Task: estimate the r2SCAN+rVV10 result for the (001) surface of Y4Ni3Bi8 [P-42m] (no spin).
Answer: E$_{surf}$ 0.84 J m-2

Task: estimate the r2SCAN+rVV10 result for the (211) surface of YPd3S4 [Pm-3n].
Answer: E$_{surf}$ 1.01 J m-2

Task: estimate the r2SCAN result for a (001)-oriented HfGeAs surface [P4/nmm, tetragonal].
Answer: E$_{surf}$ 0.85 J m-2

Task: estimate the r2SCAN result for a (110)-oriented pyroxene SrMnGe$_2$O$_6$ surface.
Answer: E$_{surf}$ 0.77 J m-2